scalar-relativistic MP2 predicts that a pair of neutral Ge and Pt atoms in vacuum (lowest electronic state found, classical scattering by the repulsive part of the potential, by centre-of-mass energy) (remark: not checked against measurements) has a diffusion cross-section Q⁽¹⁾ at E = 100 eV of 4.63 Å² and a diffusion cross-section Q⁽¹⁾ at E = 300 eV of 3.07 Å².

scalar-relativistic r²SCAN gives a pair of neutral O and Au atoms in vacuum (lowest electronic state found, classical scattering by the repulsive part of the potential, by centre-of-mass energy) (remark: not checked against measurements) a diffusion cross-section Q⁽¹⁾ at E = 100 eV of 2.99 Å², a diffusion cross-section Q⁽¹⁾ at E = 300 eV of 1.85 Å², a diffusion cross-section Q⁽¹⁾ at E = 1000 eV of 0.972 Å² and a diffusion cross-section Q⁽¹⁾ at E = 3000 eV of 0.473 Å².

scalar-relativistic PBE0 predicts that a pair of neutral Zn and Pd atoms in vacuum (lowest electronic state found, classical scattering by the repulsive part of the potential, by centre-of-mass energy) (remark: not checked against measurements) has a diffusion cross-section Q⁽¹⁾ at E = 100 eV of 4.27 Å², a diffusion cross-section Q⁽¹⁾ at E = 300 eV of 2.68 Å², a diffusion cross-section Q⁽¹⁾ at E = 1000 eV of 1.46 Å² and a diffusion cross-section Q⁽¹⁾ at E = 3000 eV of 0.792 Å².

scalar-relativistic MP2 gives a pair of neutral Ni and Bi atoms in vacuum (lowest electronic state found, classical scattering by the repulsive part of the potential, by centre-of-mass energy) (remark: not checked against measurements; less sure, as one determinant describes the pair poorly; far from CCSD(T), as second order isn't enough) a diffusion cross-section Q⁽¹⁾ at E = 100 eV of 4.70 Å² and a diffusion cross-section Q⁽¹⁾ at E = 300 eV of 3.07 Å².

scalar-relativistic PBE0 predicts that a pair of neutral P and Tc atoms in vacuum (lowest electronic state found, classical scattering by the repulsive part of the potential, by centre-of-mass energy) (remark: not checked against measurements) has a diffusion cross-section Q⁽¹⁾ at E = 100 eV of 3.69 Å², a diffusion cross-section Q⁽¹⁾ at E = 300 eV of 2.29 Å², a diffusion cross-section Q⁽¹⁾ at E = 1000 eV of 1.15 Å² and a diffusion cross-section Q⁽¹⁾ at E = 3000 eV of 0.554 Å².

scalar-relativistic MP2 predicts that a pair of neutral Na and Pd atoms in vacuum (lowest electronic state found, classical scattering by the repulsive part of the potential, by centre-of-mass energy) (remark: not checked against measurements) has a diffusion cross-section Q⁽¹⁾ at E = 100 eV of 3.42 Å².

scalar-relativistic CCSD(T) predicts that a pair of neutral Nb and W atoms in vacuum (lowest electronic state found, classical scattering by the repulsive part of the potential, by centre-of-mass energy) (remark: not checked against measurements) has a diffusion cross-section Q⁽¹⁾ at E = 100 eV of 4.64 Å², a diffusion cross-section Q⁽¹⁾ at E = 300 eV of 3.18 Å², a diffusion cross-section Q⁽¹⁾ at E = 1000 eV of 1.89 Å² and a diffusion cross-section Q⁽¹⁾ at E = 3000 eV of 1.06 Å².

scalar-relativistic LDA gives a pair of neutral Be and V atoms in vacuum (lowest electronic state found, classical scattering by the repulsive part of the potential, by centre-of-mass energy) (remark: not checked against measurements) a diffusion cross-section Q⁽¹⁾ at E = 100 eV of 1.69 Å², a diffusion cross-section Q⁽¹⁾ at E = 300 eV of 0.887 Å², a diffusion cross-section Q⁽¹⁾ at E = 1000 eV of 0.360 Å² and a diffusion cross-section Q⁽¹⁾ at E = 3000 eV of 0.138 Å².

scalar-relativistic LDA predicts that a pair of neutral Mo and Re atoms in vacuum (lowest electronic state found, classical scattering by the repulsive part of the potential, by centre-of-mass energy) (remark: not checked against measurements) has a diffusion cross-section Q⁽¹⁾ at E = 100 eV of 4.61 Å², a diffusion cross-section Q⁽¹⁾ at E = 300 eV of 3.19 Å², a diffusion cross-section Q⁽¹⁾ at E = 1000 eV of 1.92 Å² and a diffusion cross-section Q⁽¹⁾ at E = 3000 eV of 1.08 Å².

scalar-relativistic LDA predicts that a pair of neutral He and Ti atoms in vacuum (lowest electronic state found, classical scattering by the repulsive part of the potential, by centre-of-mass energy) (remark: not checked against measurements) has a diffusion cross-section Q⁽¹⁾ at E = 100 eV of 1.22 Å², a diffusion cross-section Q⁽¹⁾ at E = 300 eV of 0.572 Å², a diffusion cross-section Q⁽¹⁾ at E = 1000 eV of 0.214 Å² and a diffusion cross-section Q⁽¹⁾ at E = 3000 eV of 0.0673 Å².

scalar-relativistic MP2 gives a pair of neutral Te and I atoms in vacuum (lowest electronic state found, classical scattering by the repulsive part of the potential, by centre-of-mass energy) (remark: not checked against measurements) a diffusion cross-section Q⁽¹⁾ at E = 100 eV of 6.11 Å² and a diffusion cross-section Q⁽¹⁾ at E = 300 eV of 3.86 Å².

scalar-relativistic CCSD(T) predicts that a pair of neutral N and Cl atoms in vacuum (lowest electronic state found, classical scattering by the repulsive part of the potential, by centre-of-mass energy) (remark: not checked against measurements) has a diffusion cross-section Q⁽¹⁾ at E = 100 eV of 2.01 Å², a diffusion cross-section Q⁽¹⁾ at E = 300 eV of 1.14 Å², a diffusion cross-section Q⁽¹⁾ at E = 1000 eV of 0.465 Å² and a diffusion cross-section Q⁽¹⁾ at E = 3000 eV of 0.182 Å².

scalar-relativistic Hartree-Fock predicts that a pair of neutral Mg and Sb atoms in vacuum (lowest electronic state found, classical scattering by the repulsive part of the potential, by centre-of-mass energy) (remark: not checked against measurements) has a diffusion cross-section Q⁽¹⁾ at E = 100 eV of 3.85 Å², a diffusion cross-section Q⁽¹⁾ at E = 300 eV of 2.30 Å² and a diffusion cross-section Q⁽¹⁾ at E = 1000 eV of 1.14 Å².

scalar-relativistic PBE0 gives an isolated pair of neutral Mo and W atoms (lowest electronic state found, classical scattering by the repulsive part of the potential, by centre-of-mass energy) (remark: not checked against measurements) a diffusion cross-section Q⁽¹⁾ at E = 100 eV of 4.63 Å², a diffusion cross-section Q⁽¹⁾ at E = 300 eV of 3.18 Å², a diffusion cross-section Q⁽¹⁾ at E = 1000 eV of 1.90 Å² and a diffusion cross-section Q⁽¹⁾ at E = 3000 eV of 1.07 Å².

scalar-relativistic Hartree-Fock gives an isolated pair of neutral Li and Cr atoms (lowest electronic state found, classical scattering by the repulsive part of the potential, by centre-of-mass energy) (remark: not checked against measurements) a diffusion cross-section Q⁽¹⁾ at E = 100 eV of 1.60 Å², a diffusion cross-section Q⁽¹⁾ at E = 300 eV of 0.753 Å², a diffusion cross-section Q⁽¹⁾ at E = 1000 eV of 0.298 Å² and a diffusion cross-section Q⁽¹⁾ at E = 3000 eV of 0.109 Å².

scalar-relativistic r²SCAN gives a pair of neutral Sc and As atoms in vacuum (lowest electronic state found, classical scattering by the repulsive part of the potential, by centre-of-mass energy) (remark: not checked against measurements) a diffusion cross-section Q⁽¹⁾ at E = 100 eV of 3.85 Å², a diffusion cross-section Q⁽¹⁾ at E = 300 eV of 2.30 Å², a diffusion cross-section Q⁽¹⁾ at E = 1000 eV of 1.14 Å² and a diffusion cross-section Q⁽¹⁾ at E = 3000 eV of 0.567 Å².

scalar-relativistic CCSD(T) gives a pair of neutral Mo and Ru atoms in vacuum (lowest electronic state found, classical scattering by the repulsive part of the potential, by centre-of-mass energy) (remark: not checked against measurements; less sure, as one determinant describes the pair poorly) a diffusion cross-section Q⁽¹⁾ at E = 100 eV of 4.38 Å², a diffusion cross-section Q⁽¹⁾ at E = 300 eV of 2.97 Å², a diffusion cross-section Q⁽¹⁾ at E = 1000 eV of 1.76 Å² and a diffusion cross-section Q⁽¹⁾ at E = 3000 eV of 0.943 Å².

scalar-relativistic MP2 predicts that a pair of neutral N and Tc atoms in vacuum (lowest electronic state found, classical scattering by the repulsive part of the potential, by centre-of-mass energy) (remark: not checked against measurements) has a diffusion cross-section Q⁽¹⁾ at E = 100 eV of 2.38 Å², a diffusion cross-section Q⁽¹⁾ at E = 300 eV of 1.50 Å² and a diffusion cross-section Q⁽¹⁾ at E = 1000 eV of 0.745 Å².

scalar-relativistic PBE0 gives an isolated pair of neutral Y and Cs atoms (lowest electronic state found, classical scattering by the repulsive part of the potential, by centre-of-mass energy) (remark: not checked against measurements) a diffusion cross-section Q⁽¹⁾ at E = 100 eV of 6.07 Å², a diffusion cross-section Q⁽¹⁾ at E = 300 eV of 3.66 Å², a diffusion cross-section Q⁽¹⁾ at E = 1000 eV of 1.92 Å² and a diffusion cross-section Q⁽¹⁾ at E = 3000 eV of 1.02 Å².

scalar-relativistic MP2 predicts that a pair of neutral Co and I atoms in vacuum (lowest electronic state found, classical scattering by the repulsive part of the potential, by centre-of-mass energy) (remark: not checked against measurements) has a diffusion cross-section Q⁽¹⁾ at E = 100 eV of 4.33 Å².

scalar-relativistic Hartree-Fock gives a pair of neutral S and Ge atoms in vacuum (lowest electronic state found, classical scattering by the repulsive part of the potential, by centre-of-mass energy) (remark: not checked against measurements) a diffusion cross-section Q⁽¹⁾ at E = 100 eV of 3.42 Å², a diffusion cross-section Q⁽¹⁾ at E = 300 eV of 1.97 Å², a diffusion cross-section Q⁽¹⁾ at E = 1000 eV of 1.01 Å² and a diffusion cross-section Q⁽¹⁾ at E = 3000 eV of 0.476 Å².

scalar-relativistic r²SCAN gives a pair of neutral Zr and I atoms in vacuum (lowest electronic state found, classical scattering by the repulsive part of the potential, by centre-of-mass energy) (remark: not checked against measurements) a diffusion cross-section Q⁽¹⁾ at E = 100 eV of 5.80 Å², a diffusion cross-section Q⁽¹⁾ at E = 300 eV of 3.56 Å², a diffusion cross-section Q⁽¹⁾ at E = 1000 eV of 1.91 Å² and a diffusion cross-section Q⁽¹⁾ at E = 3000 eV of 1.02 Å².

scalar-relativistic r²SCAN predicts that a pair of neutral F and Pb atoms in vacuum (lowest electronic state found, classical scattering by the repulsive part of the potential, by centre-of-mass energy) (remark: not checked against measurements) has a diffusion cross-section Q⁽¹⁾ at E = 100 eV of 3.52 Å², a diffusion cross-section Q⁽¹⁾ at E = 300 eV of 2.14 Å², a diffusion cross-section Q⁽¹⁾ at E = 1000 eV of 1.10 Å² and a diffusion cross-section Q⁽¹⁾ at E = 3000 eV of 0.535 Å².

scalar-relativistic MP2 predicts that a pair of neutral Ni and La atoms in vacuum (lowest electronic state found, classical scattering by the repulsive part of the potential, by centre-of-mass energy) (remark: not checked against measurements; less sure, as one determinant describes the pair poorly; far from CCSD(T), as second order isn't enough) has a diffusion cross-section Q⁽¹⁾ at E = 100 eV of 4.07 Å², a diffusion cross-section Q⁽¹⁾ at E = 300 eV of 2.70 Å², a diffusion cross-section Q⁽¹⁾ at E = 1000 eV of 1.56 Å² and a diffusion cross-section Q⁽¹⁾ at E = 3000 eV of 0.832 Å².